{"compound": "Ru(0001)-(2×2) with 0.25 ML of O in hcp sites", "system": "C atom (in C8H10O2Ru; bonded to 2 H, C and Ru; one of 2 alike) of the adsorbed product of the step Ru(dmbd)(CO)3 → Ru(dmbd)(CO)2* + CO* (dmbd = 2,3-dimethylbutadiene), adsorption density 0.99 nm⁻²", "method": "r²SCAN+rVV10", "remark": "the product may have lower forms", "shortest bond length C-H [Å]": 1.08, "longest bond length C-H [Å]": 1.09, "bond length C-C [Å]": 1.42, "bond length C-Ru [Å]": 2.19, "height above the adsorbate-free surface's top heavy atom [Å]": 3.1}
{"compound": "dehydrated amorphous SiO2 with strained, exposed Si sites and 1.4 free OH/nm²", "system": "C atom (bonded to 3 H and Si; C-Si 1.85 Å) of intact adsorbed SiMe2(NMe2)2, adsorption density 0.69 nm⁻²", "method": "r²SCAN+rVV10", "remark": "one small patch, and a learned potential made the glass; the surface is metastable, as it has a lower form", "shortest bond length C-H [Å]": 1.09, "longest bond length C-H [Å]": 1.10, "height above the adsorbate-free surface's top heavy atom [Å]": 1.3}